Calculated properties

H-transfer step from adsorbed CH₂CHOH to the Ir(111) surface, CH₂CHOH* → CH₂COH* + H* / rev-vdW-DF2 / TS C···H distance (bond cleavage): 1.19 Å / absolute value of the transition-state imaginary frequency, frozen slab: 85 cm^-1 / net Bader charge on the adsorbate in the activated complex: -0.08 e / zero-point energy correction to the forward activation energy: -0.08 eV
the gas-phase reaction CoHF → Co + HF / transition-state theory on ωB97M(2)//PBE0-D3(BJ) (remark: not checked against measurements) / log10 of the HPL rate constant k∞ in s⁻¹ at 200 °C: -10.8 / log10 of the HPL rate constant k∞ in s⁻¹ at 300 °C: -6.5 / log10 of the HPL rate constant k∞ in s⁻¹ at 400 °C: -3.5
CNH* dissociation into NH* and C* on the Si-terminated CoSi₂(111) surface / RPBE//rev-vdW-DF2 (remark: not checked against measurements; the surface itself rearranges) / reaction energy at infinite separation of the adsorbed species: 1.28 eV
HCOOH on m-HfO₂(1̄11) bearing 2.3 singly coordinated OH, 2.3 bridging OH and 2.3 molecular H₂O per nm², coverage 0.76 per nm², intact / HSE06-D3//r2SCAN+rVV10 (remark: not checked against measurements; at best metastable, as a reacted form is lower in r2SCAN+rVV10) / electronic adsorption energy ΔE_ads, exothermic negative: -1.20 eV
amorphous mixed oxide of indium, gallium and zinc in the atomic proportions 3:1:2, O atom (bonded to 2 In and 2 Zn at 1.95 to 2.21 Å), defect-free, quenched sample 3 / r2SCAN (remark: such values missed their lab check; a learned potential made the glass) / ¹⁷O NMR quadrupolar coupling parameter C_Q: 0.77 MHz / electric field gradient asymmetry parameter: 0.70
free-standing brookite TiO₂(001) slab with 2 cation layers, indexed on a 9.2 × 5.4 × 5.1 Å cell, bare / one-shot HSE06 on r2SCAN+rVV10 orbitals and geometries (remark: not checked against measurements; these methods wrongly put other TiO2 phases below rutile) / energy of the parent bulk crystal relative to bulk rutile (P42/mnm): -42.7 meV per cation
solution-phase equilibrium NH₃ + [Zn(NH₃)₃(H₂O)₃]²⁺ ⇌ [Zn(NH₃)₄]²⁺ + 3 H₂O (solvent: water) / ωB97M-V/SMD//B3LYP-D4 with 12 explicit outer waters plus a DLPNO-CCSD(T) correction found without them (remark: the same calculation in ωB97M-V/SMD missed its lab check; the method's mean absolute error on like measurements is 2.3 log units) / log10 of the association constant at 25 °C: 5.6
amorphous Al₂O₃ with 7.2 OH/nm², (benzene)(1,3-cyclohexadiene)ruthenium adsorbed, 1.11 nm² cell, gas at 10 Pa / transition-state theory on ωB97M-V//r2SCAN+rVV10 (remark: not checked against measurements; includes a surface proton's move; one patch of a glass that a learned potential made; the slab has a lower form) / log10(θ) at adsorption-desorption equilibrium for the intact molecule, 250 °C, reactions ignored: -4.2
V_N near the interface of SiO₂ and Si₃N₄, with SiO₂ on top, 1.1 Å into the amorphous Si3N4 from interface 2, at a site bonded to 3 Si, Fermi level at the VBM of amorphous Si3N4, against N2 molecules / HISS (remark: one site in one model; the defect moves or rebonds away from this site; not checked against measurements) / E_f (q = +1): 0.67 eV / E_f (q = 0): 3.46 eV / E_f (q = -1): 6.78 eV
α-quartz SiO₂, C_Si-Al_Si complex, charge +1, spin 1, about C1 symmetry, nucleus: O with 1 Si at 1.68 Å and 1 Al at 1.81 Å, 4.07 Å from the atom with the most spin / r2SCAN on HSE06 geometries / C_Q(¹⁷O): -8.06 MHz / Voronoi spin population of the atom: 0.549 electrons
N on O's site in amorphous InGaZnO4 of low density (5.24 g/cm³), at an O site originally bonded to Ga at 1.81 Å, Ga at 1.86 Å, Zn at 2.00 Å / r2SCAN (remark: a learned potential made the glass; not checked against measurements, and a related check on crystals missed; one site in one model; in a larger cell the conduction band may take its electrons) / reaction energy for filling the oxygen vacancy with ½N₂ (charge state 0 → -1, Fermi level at the CBM, negative if favorable): 1.05 eV / reaction energy for filling the oxygen vacancy with ½N₂ (charge state +2 → -1, Fermi level at the CBM, negative if favorable): 0.26 eV
polar orthorhombic Hf₀.₅Zr₀.₅O₂ (space group Pca2_1) with 12.5% of the cations replaced by Lu and 12.5% by Nb, stress-free, one quasi-random Hf12Zr12Lu4Nb4O64 cell, uniform polarization reversal through the tetragonal structure / LDA (remark: the same calculation in r2SCAN+rVV10 missed its lab check; real films switch at far lower fields) / E_c,int from the path's maximum slope, forward direction: 11.8 MV/cm / E_c,int from the path's maximum slope, backward direction: 12.6 MV/cm